First-principles data

DFT (r2SCAN) run on ThPt2Sn2 (space group P4/nmm) finished: volumetric mass density = 12.82 g cm⁻³, formation energy with respect to competing phases = 87 meV/atom, cohesive energy = 5.63 eV atom⁻¹, DOS at the Fermi level = 0.35 per eV per atom
r2SCAN+U run on VMo(BO3)2 (space group R-3) finished: volumetric mass density = 4.59 g cm⁻³, formation energy with respect to competing phases = -1 meV/atom
DFT (r2SCAN) run on La-Zn-Ga compound LaZn2Ga2 (space group P4/nmm) finished: volumetric mass density = 6.97 g cm⁻³, formation energy with respect to competing phases = 17 meV/atom, cohesive energy = 3.08 eV atom⁻¹, DOS at the Fermi level = 0.29 per eV per atom
r2SCAN+U+rVV10 run on iron(III) hydroxide (space group Pc) finished: volumetric mass density = 3.23 g cm⁻³, formation energy with respect to competing phases = 22 meV/atom [observed: Fe(OH)3 (monoclinic): density = 3.12 g/cm³ (298 K)]